Formula  Space group  System  Functional  Remark  Result
one additional C atom incorporated in an amorphous TiN matrix  -  single cell, most stable site, neighbours Ti 2.00, 2.11, 2.12, 2.16, 2.51 Å, no ZPE  PBEsol on rescaled r2SCAN geometries  not checked against measurements; a site's energy may be too low, if the glass itself settled; a most stable site has a host atom moved to another place, and a lower one may have been missed; a learned potential made the glass  E_sol per atom at the most stable site, diamond reference -0.12 eV
NiAl  Pm-3m  adsorbed atomic F on the (110) surface, unreconstructed, with the step along [1-11], on the vicinal (5 4 -1) surface with terraces 10.5 Å wide, one F per 9.9 Å of step, with F in the terrace's middle, bonded to 1 Al of the terrace  RPBE on rescaled PBEsol geometries  not checked against measurements  E − E(most stable terrace site) 0.00 eV